DFT results

W2Si3As3SeS3 (space group P-6, #174) by HSE -> calculated least direct gap 1.63 eV
Sc4Ga4Ti7GeNb4Sb4O48 (space group Cm, #8) by HSE -> calculated least direct gap 3.47 eV
IrSiSe (space group P2_1/c, #14) by HSE -> calculated least direct gap 1.74 eV, calculated band gap with spin-orbit coupling 1.59 eV
Zn5Mg3Sr4N8 (space group P3m1, #156) by r2SCANh -> calculated least direct gap 2.01 eV, density 5.25 g/cm³, energy above competing phases 9 meV/atom
Ta2Zn4O9 (space group P-3c1, #165) by HSE -> calculated least direct gap 4.87 eV
ZnO by HSE -> calculated least direct gap 2.51 eV, density 5.66 g/cm³, energy above competing phases -961 meV/atom; vs observed: band gap 3.4 eV (298 K), density 5.61 g/cm³ (theoretical density)
Ta2Hf2O9 (space group Pma2, #28) by r²SCAN -> calculated least direct gap 3.53 eV
Au2BeSiTe4 (space group I-4, #82) by r²SCAN -> calculated least direct gap 0.57 eV
HgGe4Si3O12 (space group P6_3, #173) by HSE -> calculated least direct gap 4.77 eV, density 3.15 g/cm³
CrF2 (space group P2_1/c, #14) by HSE -> calculated least direct gap 4.02 eV, density 3.72 g/cm³, energy above competing phases -48 meV/atom; vs observed: density 3.79 g/cm³ (298 K)
columbite-type MgV2O6 (space group Pbcn) by r2SCAN+U -> calculated least direct gap 2.57 eV
AgGa2AsP4 (space group I-42m) by HSE06+D3 -> calculated least direct gap 1.84 eV, calculated band gap with spin-orbit coupling 1.45 eV, density 4.64 g/cm³, energy above competing phases 153 meV/atom